Computed values

Within B2GP-PLYP-D3(BJ)//ωB97X-D3(BJ), the gas-phase dissociative electron attachment e⁻ + Te(NEt2)(OH) → Te(NEt2) + OH⁻ (remark: not checked against measurements) is found to have a thermochemical threshold at 0 K of 0.92 eV.

Within r2SCAN-D4//ωB97X-D3(BJ), the gas-phase ion-pair formation e⁻ + RhCp(CO)(thf) → Rh(CO)(thf)⁺ + Cp⁻ + e⁻ (thf: tetrahydrofuran) (remark: not checked against measurements; a ground state's spin is unsure) is found to have a thermochemical threshold at 0 K of 7.97 eV.

the gas-phase dissociative ionization e⁻ + Hf(NH2)(NMe2) → Hf(NH2) + NMe2⁺ (rearranged) + 2 e⁻ was studied in PBE0-D3(BJ)//ωB97X-D3(BJ) (remark: not checked against measurements), where its thermochemical threshold at 0 K equals 9.73 eV.

the gas-phase dissociative ionization e⁻ + AsMe2(OSiMe3) → AsMe(OSiMe3) + CH3⁺ + 2 e⁻ was studied in r2SCAN-D4//ωB97X-D3(BJ) (remark: not checked against measurements), where its thermochemical threshold at 0 K equals 12.64 eV.

the gas-phase dissociative ionization e⁻ + La(NH2)(OEt)2 → La(NH2)(OEt)⁺ + OEt + 2 e⁻ was studied in ωB97M-V//ωB97X-D3(BJ) (remark: not checked against measurements; a structure keeps a stray imaginary mode), where its thermochemical threshold at 0 K equals 9.39 eV.

Within r2SCAN-D4//ωB97X-D3(BJ), the gas-phase dissociative electron attachment e⁻ + BMe3(NHMe2) → BMe2(NHMe2) + CH3⁻ (remark: not checked against measurements) is found to have a thermochemical threshold at 0 K of 3.83 eV.

the gas-phase ion-pair formation e⁻ + Hf(NMe2)(OH)3 → Hf(OH)3⁻ + NMe2⁺ (rearranged) + e⁻ was studied in B2GP-PLYP-D3(BJ)//ωB97X-D3(BJ) (remark: not checked against measurements), where its thermochemical threshold at 0 K equals 9.30 eV.

Within B2GP-PLYP-D3(BJ)//ωB97X-D3(BJ), the gas-phase dissociative electron attachment e⁻ + ScEt3 → ScEt2 + C2H5⁻ (remark: not checked against measurements) is found to have a thermochemical threshold at 0 K of 3.24 eV.

Within r2SCAN-D4//ωB97X-D3(BJ), the gas-phase dissociative electron attachment e⁻ + Cu(nacnac)(NH3) → Cu(NH3)⁻ (as loosely held pieces) + nacnac (nacnac: N,N'-dimethyl-2,4-pentanediiminato) (remark: not checked against measurements) is found to have a thermochemical threshold at 0 K of 2.98 eV.

Within r2SCAN-D4//ωB97X-D3(BJ), the gas-phase ion-pair formation e⁻ + ZrH(vinyl)3 → ZrH(vinyl)2⁺ + C2H3⁻ + e⁻ (remark: not checked against measurements) is found to have a thermochemical threshold at 0 K of 8.97 eV.

Within r2SCAN-D4//ωB97X-D3(BJ), the gas-phase dissociative ionization e⁻ + Ru(CO)(tBu-dad) → Ru(tBu-dad)⁺ + CO + 2 e⁻ (tBu-dad: 1,4-di-tert-butyl-1,4-diazabutadiene) (remark: not checked against measurements; a ground state's spin is unsure) is found to have a thermochemical threshold at 0 K of 7.98 eV.

Within ωB97M-V//ωB97X-D3(BJ), the gas-phase ion-pair formation e⁻ + Hf(NMe2)(OH) → Hf(OH)⁻ + NMe2⁺ (rearranged) + e⁻ (remark: not checked against measurements; an electronic state is unsure) is found to have a thermochemical threshold at 0 K of 9.76 eV.

Within ωB97M-V//ωB97X-D3(BJ), the gas-phase dissociative ionization e⁻ + TeH(NEt2) → Te(NEt2)⁺ + H + 2 e⁻ (remark: not checked against measurements; a ground state's spin is unsure; spin-contaminated) is found to have a thermochemical threshold at 0 K of 9.82 eV.

Within CCSD(T)//ωB97X-D3(BJ), the gas-phase dissociative electron attachment e⁻ + ZnH(NHtBu) → ZnH + NHtBu⁻ (remark: not checked against measurements) is found to have a thermochemical threshold at 0 K of 2.80 eV.

the gas-phase dissociative ionization e⁻ + IrCp(NCMe) → Ir(NCMe)⁺ + Cp + 2 e⁻ (NCMe: acetonitrile) was studied in B2GP-PLYP-D3(BJ)//ωB97X-D3(BJ) (remark: not checked against measurements), where its thermochemical threshold at 0 K equals 11.96 eV.

the gas-phase dissociative electron attachment e⁻ + WO2H(OiPr) → W(O)H(OiPr) + O⁻ was studied in CCSD(T)//ωB97X-D3(BJ) (remark: not checked against measurements; some of this molecule's thresholds have a large triples correction), where its thermochemical threshold at 0 K equals 6.08 eV.

Within CCSD(T)//ωB97X-D3(BJ), the Sc(NCO)2⁻ + NCO channel of dissociative attachment to Sc(NCO)3 in the gas phase (remark: not checked against measurements; spin-contaminated) is found to have a thermochemical threshold at 0 K of 3.69 eV.

Within B2GP-PLYP-D3(BJ)//ωB97X-D3(BJ), the gas-phase dissociative electron attachment e⁻ + MnCp(CO)(NH3) → MnCp(NH3)⁻ (as loosely held pieces) + CO (remark: not checked against measurements; a ground state's spin is unsure; spin-contaminated) is found to have a thermochemical threshold at 0 K of -0.12 eV.

Within ωB97M-V//ωB97X-D3(BJ), the gas-phase ion-pair formation e⁻ + SeCl(OSiMe3) → Se(OSiMe3)⁺ + Cl⁻ + e⁻ (remark: not checked against measurements) is found to have a thermochemical threshold at 0 K of 7.11 eV.

the gas-phase dissociative electron attachment e⁻ + MnEt(CO)4 → Mn(CO)4 + C2H5⁻ was studied in PBE0-D3(BJ)//ωB97X-D3(BJ) (remark: not checked against measurements; the double hybrid and the other functionals disagree; a ground state's spin is unsure), where its thermochemical threshold at 0 K equals 2.78 eV.

the gas-phase dissociative electron attachment e⁻ + AlMe2(iPr-amd) → AlMe(iPr-amd) + CH3⁻ (iPr-amd: N,N'-diisopropylacetamidinato) was studied in r2SCAN-D4//ωB97X-D3(BJ) (remark: not checked against measurements), where its thermochemical threshold at 0 K equals 3.51 eV.

Within r2SCAN-D4//ωB97X-D3(BJ), the gas-phase dissociative electron attachment e⁻ + Se(OiPr)2 → Se(OiPr) + OiPr⁻ (remark: not checked against measurements) is found to have a thermochemical threshold at 0 K of 0.64 eV.

the gas-phase dissociative ionization e⁻ + As(NEtMe)2(OH) → As(NEtMe)2⁺ + OH + 2 e⁻ was studied in r2SCAN-D4//ωB97X-D3(BJ) (remark: not checked against measurements), where its thermochemical threshold at 0 K equals 9.17 eV.

Within B2GP-PLYP-D3(BJ)//ωB97X-D3(BJ), the gas-phase dissociative electron attachment e⁻ + Co(acac)(C4H6) → Co(acac)⁻ + 1,3-C4H6 (acac: acetylacetonato, ligand: butadiene) (remark: not checked against measurements) is found to have a thermochemical threshold at 0 K of 1.44 eV.